[r2SCAN meta-GGA] orthorhombic Sc3TcGa2 (Cmmm, #65): crystal elongation from the Wulff construction = 1.03, Wulff shape flatness = 1.23, surface area fraction of the dominant form on the equilibrium crystal shape = 25 %, area-averaged γ of the equilibrium crystal shape (ECS) = 1.54 J m-2, formation energy of a 5 nm nanoparticle = -0.368 eV per atom, sphericity of the equilibrium crystal shape = 0.94